Relaxed structures from a DFT study of interstitial Cu at the perfect basal screw dislocation in GaN (P63mc)

They can include metastable forms and reference structures, such as a clean host or a free molecule. Learned potentials proposed many of the starting structures, and made any amorphous part.

The defect in the perfect supercell (CuGa288N288, charge +1), relaxed in r2SCAN:
577
Lattice="16.5425 -15.5511 0 16.5425 15.5511 0 0 0 12.7345" pbc="T T T"
N 20.224 -10.99 0
Ga 18.381 -10.357 -0.001
N 12.863 -8.398 0
N 18.381 -8.405 -0.001
N 23.892 -8.418 0
Ga 14.705 -7.766 0
Ga 20.219 -7.772 -0.001
N 9.2 -5.827 -0.001
N 14.706 -5.815 0
N 20.219 -5.82 0
N 25.731 -5.828 0
Ga 12.869 -5.18 -0.001
Ga 18.381 -5.181 0.001
Ga 23.891 -5.188 0
N 7.356 -3.239 -0.001
N 12.867 -3.228 0
N 18.38 -3.228 0
N 23.892 -3.235 0
Ga 9.195 -2.595 0
Ga 14.705 -2.591 0
Ga 20.218 -2.595 0
Ga 25.726 -2.597 -0.001
N 3.663 -0.653 -0.001
N 9.185 -0.643 0.001
N 14.702 -0.638 0.001
N 20.218 -0.641 0
N 31.221 -0.613 0.007
Ga 7.348 -0.004 0.001
Ga 12.864 -0.004 0
Ga 18.38 -0.006 0.001
Ga 23.892 -0.008 -0.001
N 7.347 1.948 0.001
N 23.897 1.944 -0.001
N 12.864 1.951 0
N 18.38 1.95 0.001
Ga 9.185 2.586 0
Ga 14.701 2.584 0.002
Ga 25.732 2.588 -0.001
N 9.186 4.539 0
N 14.702 4.543 0.004
N 25.738 4.541 -0.001
Ga 7.348 5.18 0
Ga 12.856 5.167 0
Ga 18.385 5.169 -0.001
N 12.857 7.122 0
Ga 9.185 7.769 0
N 15.57 -13.423 1.592
Ga 17.474 -12.944 1.592
N 11.949 -10.995 1.592
N 17.463 -10.986 1.592
Ga 15.623 -10.354 1.592
Ga 21.14 -10.356 1.592
N 10.112 -8.414 1.592
N 15.623 -8.402 1.592
N 21.138 -8.407 1.592
Ga 11.947 -7.765 1.592
Ga 17.463 -7.769 1.592
Ga 22.975 -7.776 1.592
N 6.453 -5.838 1.592
N 11.951 -5.815 1.592
N 17.463 -5.817 1.592
N 22.976 -5.824 1.592
Ga 10.115 -5.183 1.592
Ga 15.625 -5.179 1.592
Ga 21.137 -5.185 1.592
Ga 26.643 -5.19 1.592
N 4.599 -3.255 1.592
N 10.11 -3.232 1.592
N 15.623 -3.227 1.592
N 21.137 -3.232 1.592
N 26.646 -3.237 1.592
Ga 6.444 -2.6 1.592
Ga 11.949 -2.592 1.592
Ga 17.461 -2.592 1.592
Ga 22.973 -2.597 1.592
Ga 28.473 -2.589 1.592
N 6.423 -0.648 1.592
N 11.944 -0.639 1.592
N 17.46 -0.639 1.592
N 22.975 -0.643 1.592
N 28.479 -0.637 1.592
N 0.88 -0.247 1.592
Ga 4.585 -0.002 1.592
Ga 10.106 -0.004 1.592
Ga 15.622 -0.004 1.592
Ga 21.137 -0.006 1.592
Ga 26.639 0 1.592
Ga 32.031 0.259 1.592
N 10.104 1.948 1.592
N 21.139 1.949 1.592
N 4.588 1.951 1.592
N 15.623 1.952 1.592
N 26.65 1.952 1.592
Ga 6.429 2.589 1.592
Ga 11.941 2.583 1.592
Ga 17.461 2.584 1.592
Ga 22.981 2.577 1.592
Ga 28.483 2.606 1.592
N 6.431 4.542 1.592
N 11.941 4.536 1.592
N 17.463 4.546 1.592
N 22.987 4.529 1.592
Ga 21.152 5.149 1.592
Ga 10.102 5.176 1.592
Ga 15.625 5.176 1.592
Ga 26.652 5.185 1.592
N 10.105 7.13 1.592
N 21.161 7.099 1.592
N 15.635 7.154 1.592
Ga 11.939 7.763 1.592
Ga 17.477 7.755 1.592
Ga 22.996 7.759 1.592
N 11.945 9.72 1.592
N 17.503 9.831 1.592
Ga 15.542 10.243 1.592
Ga 21.166 10.34 1.592
Ga 17.714 11.992 1.592
N 15.523 12.194 1.592
Cu 16.508 13.762 1.593
N 18.391 -13.544 3.207
Ga 14.673 -12.887 3.219
N 14.695 -10.956 3.198
N 20.223 -10.99 3.184
Ga 18.381 -10.357 3.185
Ga 12.855 -10.343 3.187
N 12.863 -8.398 3.184
N 18.381 -8.405 3.185
N 23.892 -8.418 3.184
Ga 9.199 -7.779 3.186
Ga 14.705 -7.766 3.184
Ga 20.219 -7.772 3.185
N 9.2 -5.827 3.185
N 14.706 -5.815 3.184
N 20.219 -5.82 3.184
N 25.731 -5.828 3.184
Ga 7.367 -5.192 3.186
Ga 12.869 -5.18 3.185
Ga 18.381 -5.181 3.184
Ga 23.891 -5.188 3.184
N 7.356 -3.239 3.185
N 12.867 -3.228 3.184
N 18.38 -3.228 3.184
N 23.892 -3.235 3.184
N 29.383 -3.239 3.191
Ga 3.717 -2.602 3.199
Ga 9.195 -2.595 3.184
Ga 14.705 -2.591 3.184
Ga 20.218 -2.595 3.184
Ga 25.726 -2.597 3.185
N 3.663 -0.653 3.185
N 9.185 -0.643 3.183
N 14.702 -0.638 3.183
N 20.218 -0.641 3.184
N 25.73 -0.644 3.185
N 31.221 -0.613 3.177
Ga 7.348 -0.004 3.183
Ga 12.864 -0.004 3.184
Ga 18.38 -0.006 3.183
Ga 23.892 -0.008 3.185
Ga 29.375 0.014 3.193
Ga 1.844 0.055 3.201
N 7.347 1.948 3.183
N 23.897 1.944 3.185
N 12.864 1.951 3.184
N 18.38 1.95 3.183
N 29.398 1.966 3.188
Ga 3.684 2.614 3.188
Ga 9.185 2.586 3.184
Ga 14.701 2.584 3.182
Ga 20.22 2.579 3.185
Ga 25.732 2.588 3.185
N 9.186 4.539 3.184
N 14.702 4.543 3.18
N 20.221 4.537 3.187
N 25.738 4.541 3.185
Ga 7.348 5.18 3.184
Ga 12.856 5.167 3.184
Ga 18.384 5.169 3.185
Ga 23.901 5.172 3.185
N 12.857 7.122 3.184
N 18.389 7.145 3.186
N 23.904 7.125 3.186
Ga 14.691 7.736 3.201
Ga 20.263 7.713 3.189
Ga 9.185 7.769 3.184
N 14.687 9.691 3.207
N 20.292 9.659 3.196
Ga 12.844 10.354 3.192
Ga 14.654 12.95 3.227
Ga 18.48 10.194 3.339
N 18.484 12.158 3.296
N 15.621 -13.587 4.771
Ga 17.46 -12.931 4.785
N 11.947 -11.002 4.778
N 17.457 -10.985 4.781
Ga 21.138 -10.362 4.779
Ga 15.624 -10.34 4.787
N 10.114 -8.416 4.777
N 15.625 -8.395 4.779
N 21.137 -8.412 4.777
Ga 11.95 -7.769 4.779
Ga 17.465 -7.767 4.777
Ga 22.974 -7.778 4.776
N 6.458 -5.838 4.782
N 11.952 -5.818 4.777
N 17.464 -5.816 4.776
N 22.975 -5.825 4.776
Ga 10.116 -5.184 4.777
Ga 15.626 -5.18 4.776
Ga 21.137 -5.185 4.776
Ga 26.642 -5.191 4.779
N 4.62 -3.246 4.788
N 10.11 -3.232 4.776
N 15.623 -3.228 4.775
N 21.137 -3.232 4.776
N 26.642 -3.238 4.779
Ga 6.451 -2.595 4.782
Ga 11.949 -2.592 4.775
Ga 17.461 -2.593 4.775
Ga 22.973 -2.598 4.777
Ga 28.47 -2.594 4.788
N 0.917 -0.653 4.765
N 6.431 -0.644 4.776
N 11.944 -0.64 4.775
N 17.46 -0.639 4.775
N 22.975 -0.645 4.777
N 28.479 -0.642 4.783
Ga 4.594 -0.003 4.776
Ga 10.105 -0.004 4.775
Ga 15.622 -0.004 4.775
Ga 21.137 -0.009 4.776
Ga 26.64 -0.002 4.78
Ga 32.164 0.011 4.771
N 4.594 1.948 4.776
N 10.104 1.949 4.775
N 21.14 1.945 4.775
N 26.648 1.949 4.778
N 15.622 1.952 4.774
Ga 6.432 2.588 4.777
Ga 11.942 2.583 4.776
Ga 17.461 2.581 4.775
Ga 22.98 2.579 4.777
Ga 28.48 2.598 4.783
N 6.431 4.541 4.776
N 11.943 4.537 4.777
N 17.463 4.54 4.775
N 22.984 4.531 4.777
Ga 10.103 5.175 4.776
Ga 15.617 5.156 4.78
Ga 21.148 5.157 4.784
Ga 26.652 5.183 4.778
N 10.104 7.13 4.776
N 15.616 7.109 4.784
N 21.155 7.108 4.79
Ga 17.451 7.715 4.804
Ga 11.939 7.763 4.779
Ga 22.992 7.76 4.781
N 11.94 9.718 4.781
N 17.442 9.664 4.829
Ga 15.617 10.348 4.786
Ga 21.178 10.353 4.795
N 15.625 12.305 4.773
Ga 17.464 12.947 4.769
N 18.375 -13.603 6.367
Ga 14.704 -12.954 6.371
N 14.705 -11.002 6.369
N 20.216 -11.008 6.367
Ga 12.868 -10.363 6.369
Ga 18.381 -10.358 6.371
N 12.87 -8.411 6.367
N 18.381 -8.408 6.369
N 23.892 -8.419 6.368
Ga 9.199 -7.78 6.37
Ga 14.706 -7.765 6.37
Ga 20.219 -7.773 6.369
N 9.201 -5.827 6.37
N 14.707 -5.815 6.369
N 20.219 -5.821 6.368
N 25.729 -5.829 6.369
Ga 7.369 -5.19 6.373
Ga 12.87 -5.18 6.368
Ga 18.381 -5.181 6.368
Ga 23.89 -5.189 6.368
N 7.361 -3.238 6.372
N 12.867 -3.228 6.367
N 18.38 -3.229 6.367
N 23.892 -3.237 6.369
N 29.41 -3.237 6.367
Ga 3.68 -2.601 6.368
Ga 9.197 -2.594 6.37
Ga 14.705 -2.592 6.367
Ga 20.217 -2.596 6.367
Ga 25.725 -2.598 6.371
N 3.671 -0.649 6.366
N 9.187 -0.642 6.368
N 14.702 -0.639 6.366
N 20.217 -0.643 6.367
N 25.73 -0.645 6.371
N 31.249 -0.643 6.363
Ga 1.835 -0.005 6.366
Ga 7.35 -0.003 6.369
Ga 12.863 -0.005 6.367
Ga 18.379 -0.008 6.367
Ga 23.892 -0.008 6.369
Ga 29.407 0.001 6.368
N 7.349 1.948 6.369
N 12.862 1.948 6.367
N 18.38 1.946 6.367
N 23.896 1.945 6.369
N 29.409 1.952 6.367
Ga 3.673 2.59 6.367
Ga 9.186 2.586 6.368
Ga 14.7 2.579 6.369
Ga 20.221 2.574 6.369
Ga 25.732 2.587 6.37
N 9.186 4.539 6.368
N 14.699 4.532 6.37
N 20.223 4.527 6.371
N 25.737 4.539 6.369
Ga 7.348 5.179 6.368
Ga 12.86 5.172 6.369
Ga 18.387 5.155 6.374
Ga 23.901 5.173 6.37
N 12.862 7.127 6.369
N 18.391 7.108 6.378
N 23.905 7.126 6.371
Ga 9.185 7.768 6.368
Ga 14.696 7.759 6.373
Ga 20.227 7.755 6.37
N 14.699 9.716 6.37
N 20.223 9.713 6.367
Ga 12.859 10.359 6.37
Ga 18.387 10.356 6.392
N 18.379 12.308 6.368
Ga 14.703 12.956 6.374
N 15.622 -13.6 7.959
Ga 17.461 -12.958 7.959
N 11.95 -11.008 7.959
N 17.461 -11.006 7.959
Ga 15.625 -10.362 7.959
Ga 21.135 -10.37 7.959
N 10.117 -8.419 7.959
N 15.625 -8.41 7.959
N 21.136 -8.417 7.959
Ga 11.953 -7.774 7.959
Ga 17.462 -7.769 7.959
Ga 22.973 -7.78 7.959
N 6.44 -5.832 7.959
N 11.955 -5.822 7.959
N 17.462 -5.818 7.959
N 22.973 -5.827 7.959
Ga 10.12 -5.185 7.959
Ga 15.626 -5.178 7.959
Ga 21.136 -5.185 7.959
Ga 26.646 -5.19 7.959
N 4.596 -3.243 7.959
N 10.115 -3.233 7.959
N 15.623 -3.226 7.959
N 21.135 -3.233 7.959
N 26.652 -3.237 7.959
Ga 6.437 -2.598 7.959
Ga 11.951 -2.592 7.959
Ga 17.462 -2.593 7.959
Ga 22.972 -2.598 7.959
Ga 28.487 -2.596 7.959
N 0.916 -0.646 7.959
N 6.429 -0.646 7.959
N 11.945 -0.64 7.959
N 17.46 -0.64 7.959
N 22.974 -0.646 7.959
N 28.492 -0.643 7.959
Ga 4.592 -0.005 7.959
Ga 10.107 -0.003 7.959
Ga 15.621 -0.008 7.959
Ga 21.137 -0.011 7.959
Ga 26.651 -0.004 7.959
Ga 32.165 0 7.959
N 4.59 1.947 7.959
N 10.105 1.949 7.959
N 15.62 1.945 7.959
N 21.14 1.941 7.959
N 26.654 1.948 7.959
Ga 6.429 2.588 7.959
Ga 11.943 2.584 7.959
Ga 17.458 2.574 7.959
Ga 22.976 2.581 7.959
Ga 28.49 2.592 7.959
N 6.43 4.54 7.959
N 11.943 4.538 7.959
N 17.458 4.528 7.959
N 22.98 4.534 7.959
Ga 10.104 5.176 7.959
Ga 15.621 5.166 7.959
Ga 21.144 5.168 7.959
Ga 26.656 5.18 7.959
N 10.105 7.13 7.959
N 15.624 7.123 7.959
N 21.146 7.124 7.959
Ga 11.94 7.766 7.959
Ga 17.463 7.753 7.959
Ga 22.985 7.764 7.959
N 11.944 9.721 7.959
N 17.457 9.709 7.959
Ga 15.62 10.355 7.959
Ga 21.149 10.356 7.959
N 15.625 12.31 7.959
Ga 17.463 12.956 7.959
Ga 14.704 -12.954 9.548
N 14.705 -11.002 9.549
Ga 12.868 -10.363 9.549
Ga 18.381 -10.358 9.548
N 18.381 -8.408 9.549
Ga 9.199 -7.78 9.549
Ga 14.706 -7.765 9.548
Ga 20.219 -7.773 9.55
N 9.201 -5.827 9.548
N 14.707 -5.815 9.55
N 25.729 -5.829 9.549
Ga 7.37 -5.19 9.545
N 7.361 -3.238 9.546
N 23.892 -3.237 9.55
Ga 3.68 -2.601 9.55
Ga 9.197 -2.594 9.549
Ga 25.725 -2.598 9.548
N 25.73 -0.645 9.548
Ga 7.35 -0.003 9.55
Ga 23.892 -0.008 9.549
N 7.349 1.948 9.55
N 23.896 1.945 9.549
Ga 14.699 2.579 9.549
Ga 20.221 2.574 9.549
Ga 25.732 2.587 9.548
N 14.699 4.532 9.548
N 20.223 4.527 9.547
N 25.737 4.539 9.549
Ga 12.86 5.172 9.55
Ga 18.387 5.155 9.545
Ga 23.901 5.173 9.549
N 12.862 7.127 9.55
N 18.391 7.108 9.541
N 23.905 7.126 9.547
Ga 14.696 7.759 9.545
Ga 20.227 7.755 9.548
N 14.699 9.716 9.548
Ga 12.859 10.359 9.548
Ga 18.387 10.355 9.527
Ga 14.704 12.956 9.545
N 18.375 -13.603 9.551
N 20.216 -11.008 9.552
N 12.87 -8.411 9.551
N 23.892 -8.419 9.551
N 20.219 -5.821 9.551
Ga 12.87 -5.18 9.55
Ga 18.381 -5.181 9.551
Ga 23.89 -5.189 9.55
N 12.867 -3.228 9.551
N 18.38 -3.229 9.551
N 29.41 -3.237 9.552
Ga 14.705 -2.592 9.552
Ga 20.217 -2.596 9.551
N 3.671 -0.649 9.553
N 9.187 -0.642 9.551
N 14.702 -0.639 9.552
N 20.217 -0.643 9.552
N 31.249 -0.643 9.556
Ga 1.835 -0.005 9.553
Ga 12.863 -0.005 9.551
Ga 18.379 -0.008 9.552
Ga 29.407 0.001 9.55
N 12.862 1.948 9.551
N 18.38 1.946 9.552
N 29.409 1.952 9.552
Ga 3.673 2.59 9.552
Ga 9.186 2.586 9.55
N 9.186 4.539 9.551
Ga 7.349 5.179 9.55
Ga 9.185 7.768 9.55
N 20.223 9.713 9.552
N 18.379 12.307 9.551
N 15.621 -13.587 11.147
Ga 17.46 -12.931 11.134
N 11.947 -11.002 11.14
N 17.457 -10.985 11.138
Ga 21.138 -10.362 11.14
Ga 15.624 -10.339 11.132
N 10.114 -8.416 11.141
N 15.625 -8.395 11.139
N 21.137 -8.412 11.141
Ga 11.95 -7.769 11.139
Ga 17.465 -7.767 11.142
Ga 22.974 -7.778 11.142
N 6.458 -5.838 11.136
N 11.952 -5.818 11.141
N 17.463 -5.816 11.143
N 22.975 -5.825 11.143
Ga 10.116 -5.184 11.141
Ga 15.626 -5.18 11.143
Ga 21.137 -5.185 11.143
Ga 26.642 -5.191 11.14
N 4.62 -3.246 11.13
N 10.11 -3.232 11.143
N 15.623 -3.228 11.143
N 21.137 -3.232 11.143
N 26.642 -3.238 11.14
Ga 6.452 -2.595 11.136
Ga 11.949 -2.592 11.143
Ga 17.461 -2.593 11.143
Ga 22.973 -2.598 11.142
Ga 28.47 -2.594 11.131
N 6.431 -0.644 11.143
N 11.944 -0.64 11.143
N 17.46 -0.639 11.144
N 22.975 -0.645 11.142
N 28.479 -0.642 11.136
Ga 4.594 -0.003 11.142
Ga 10.106 -0.004 11.143
Ga 15.622 -0.004 11.143
Ga 21.137 -0.009 11.143
Ga 26.64 -0.002 11.138
Ga 32.164 0.011 11.147
N 4.594 1.948 11.142
N 10.104 1.949 11.143
N 21.14 1.945 11.143
N 26.648 1.949 11.141
N 15.622 1.952 11.144
Ga 6.432 2.588 11.141
Ga 11.942 2.583 11.142
Ga 17.461 2.581 11.143
Ga 22.98 2.579 11.142
Ga 28.48 2.599 11.136
N 6.431 4.541 11.142
N 11.943 4.537 11.142
N 17.463 4.54 11.144
N 22.984 4.531 11.142
Ga 10.103 5.175 11.142
Ga 15.617 5.156 11.138
Ga 21.148 5.157 11.134
Ga 26.652 5.183 11.14
N 10.104 7.13 11.142
N 15.616 7.109 11.135
N 21.155 7.108 11.128
Ga 17.451 7.715 11.114
Ga 11.939 7.763 11.139
Ga 22.992 7.76 11.137
N 11.94 9.718 11.138
N 17.441 9.664 11.089
Ga 15.617 10.348 11.133
Ga 21.178 10.353 11.123
N 15.625 12.305 11.145
Ga 17.465 12.947 11.149
N 0.917 -0.653 11.154
Ga 18.48 10.194 12.579
N 18.484 12.157 12.622
N 18.391 -13.544 12.712
Ga 14.673 -12.887 12.699
N 14.695 -10.956 12.72
Ga 12.855 -10.343 12.731
Ga 9.199 -7.779 12.733
Ga 7.367 -5.192 12.732
N 29.383 -3.239 12.727
Ga 3.717 -2.601 12.72
N 25.73 -0.644 12.733
Ga 29.375 0.014 12.725
Ga 1.844 0.055 12.718
N 29.398 1.966 12.731
Ga 3.684 2.614 12.73
Ga 20.22 2.579 12.733
N 20.221 4.537 12.732
Ga 23.901 5.172 12.733
N 18.389 7.145 12.733
N 23.904 7.125 12.732
Ga 14.691 7.736 12.717
Ga 20.263 7.713 12.729
N 14.687 9.691 12.712
N 20.292 9.659 12.722
Ga 12.844 10.354 12.727
Ga 14.655 12.95 12.692
